Computed values

Ti2VMoN2 (space group Imm2, no. 44), -1% uniaxial strain along [010]
functional: PET-OMat-S (machine-learned potential)
strain energy: 1.057 meV per atom
uniaxial stress (+ tensile, − compressive): -2.898 GPa

InGa3N4 (space group Cm), +3% biaxial strain in the (100) plane, other dimensions held
functional: PBE
strain energy: 25.34 meV per atom
mean in-plane normal stress in the tension-positive convention: 9.725 GPa

BaPbO2 (space group Pma2), +3% uniaxial strain along [100], other dimensions held
functional: rev-vdW-DF2
remark: doubtful
strain energy: 5.260 meV per atom

AgIn (space group P4/mmm, no. 123), +3% biaxial strain in the (110) plane, other dimensions held
functional: SevenNet-l3i5 (machine-learned potential)
remark: doubtful: it relaxed to a cell whose proportions differ from the given one's by over 8%
strain energy: 11.87 meV per atom
mean in-plane normal stress in the tension-positive convention: 2.719 GPa

fcc palladium, -3% biaxial strain in the (110) plane, other dimensions held
functional: GFN1-xTB (tight binding)
strain energy: 28.65 meV per atom
mean in-plane normal stress in the tension-positive convention: -10.92 GPa

Ti2Si3C5 (space group P3m1, no. 156), +0.5% uniaxial strain along [0001]
functional: r2SCAN
remark: doubtful: it includes the strain energy of another functional's geometry
strain energy: -0.115 meV per atom

Zr2TiSiO8 (space group Cmmm, no. 65), -3% uniaxial strain along [100]
functional: MACE-MPA-0 (machine-learned potential)
strain energy: 10.07 meV per atom
uniaxial stress (+ tensile, − compressive): -9.581 GPa

LuAl3O6 (space group R3), +2.25% biaxial strain in the (11-20) plane, other dimensions held
functional: SevenNet-l3i5 (machine-learned potential)
strain energy: 12.54 meV per atom
mean in-plane normal stress in the tension-positive convention: 8.734 GPa

wurtzite Si0.5Ge0.5, -2.4% biaxial strain in the (11-20) plane
functional: GFN1-xTB (tight binding)
strain energy: 12.62 meV per atom
mean in-plane normal stress in the tension-positive convention: -3.570 GPa

LaBiAl2O6 (space group P42/mcm), +1.5% uniaxial strain along [100]
functional: PET-OMat-S+D3(BJ) (machine-learned potential)
strain energy: 2.191 meV per atom
uniaxial stress (+ tensile, − compressive): 4.256 GPa

GaAl7As8 (space group P-4m2), +3% biaxial strain in the (001) plane
functional: PBEsol
strain energy: 13.00 meV per atom
mean in-plane normal stress in the tension-positive convention: 2.945 GPa

ordered Ge0.5Si0.5O2 (space group Cmmm, no. 65), +1.6% uniaxial strain along [100], other dimensions held
functional: rigid-ion Morse (force field)
strain energy: 3.115 meV per atom
uniaxial stress (+ tensile, − compressive): 6.836 GPa

ordered Mg0.5Zn0.5O (space group R-3m, no. 166), -4.5% biaxial strain in the (0001) plane
functional: MACE-MPA-0 (machine-learned potential)
strain energy: 45.03 meV per atom
mean in-plane normal stress in the tension-positive convention: -16.99 GPa

SnBi (space group I-4m2), +2.4% biaxial strain in the (100) plane
functional: PBE
remark: doubtful
strain energy: 4.783 meV per atom

wurtzite gallium mononitride (space group P6_3mc, no. 186), +1.2% biaxial strain in the (11-20) plane
functional: PET-MAD-S 1.6+D3(BJ) (machine-learned potential)
strain energy: 4.016 meV per atom
mean in-plane normal stress in the tension-positive convention: 4.677 GPa

AlVAs2Br2 (space group I-4m2, no. 119), +2% biaxial strain in the (001) plane
functional: MACE-MPA-0 (machine-learned potential)
strain energy: 6.721 meV per atom
mean in-plane normal stress in the tension-positive convention: 2.205 GPa